{"formula": "Li2HfO3", "sg": "C2/m", "case": "+1% biaxial strain in the (001) plane", "xc": "LDA", "strain energy [meV atom⁻¹]": 2.000, "avg. in-plane stress (+ = tension) [GPa]": 3.544}
{"formula": "Fe5 Mn1 Ni6", "sg": "P4/mmm", "case": "on the lattice of MnPt5Ni6", "xc": "WC", "electronic DOS in a window of about ±0.4 eV centered on the Fermi energy [states/eV per atom]": 0.943, "spin polarisation in the vicinity of the Fermi level [%]": -54.94, "largest single-site spin moment (m_max) [Bohr magnetons]": 3.433}
{"formula": "trigonal Se", "sg": "P3221", "xc": "revPBE+D3(BJ)", "bulk modulus B0 [GPa]": 35, "experiment": "bulk modulus = 9.1 GPa (hexagonal, 298 K)"}
{"formula": "ordered Hg0.5Zn0.5Te", "sg": "P63mc", "xc": "MACE-MPA-0+D3(BJ) (machine-learned potential)", "G_VRH [GPa]": 15.64, "Hill-averaged Young's modulus [GPa]": 42.08, "elastic stiffness coefficient c11 [GPa]": 67.65, "elastic stiffness coefficient c12 [GPa]": 39.11, "elastic stiffness coefficient c13 [GPa]": 29.38, "elastic stiffness coefficient c33 [GPa]": 77.81}